PBEsol predicts that CuIr₂Ta (space group I4/mmm) has a cell volume per atom of 14 A^3/atom.

r²SCAN+D3(BJ) predicts that CSbO₃ (space group R3̄m) (with the lattice vectors of CBiO₃) has a lowest zone-centre optic mode frequency (negative when imaginary) of -179.4 cm⁻¹.

r2SCAN predicts that A15 RhNb₃ (ε_biax = +0.75% in the (001) plane) has a mean density of states in a window of roughly ±0.2 eV centred on EF of 0.657 states/eV per atom, a strain energy of 2.596 meV per atom and a mean biaxial stress (tension positive) of 3.242 GPa.

r2SCAN predicts that Tl₂LaAcSe₂S₂ (space group P2/m) (remark: doubtful) has an effective mass of electrons of 0.99 m_0.